Computed values

Compound; Space group; Theory; Remark; Result
O; P3221; r²SCAN+D3(BJ); doubtful; calculated band gap 4.22 eV
FeCoGa2; P4/mmm; DFT (LDA); -; "density of states within about 0.2 eV of the Fermi level 0.755 states/eV per atom; mean Fermi velocity 2.647 10⁵ m/s; spin polarisation near the Fermi level -44.50 %; largest spin moment on one atom 0.415 μB"